{"formula": "titanium vanadium carbide (TiV₂C₂)", "case": "film with its surfaces parallel to the (112̄0) planes, thickness ≈ 7 Å, indices referred to the ordered cell, Zr substituted for the outermost Ti", "xc": "DFT (LDA)", "remark": "doubtful", "work function Φ [eV]": 3.66}
{"formula": "Au2SnBi", "sg": "Pmmn", "case": "(100) surface, 8.8 Å film", "xc": "DFT (r2SCAN)", "work function Φ [eV]": 4.36}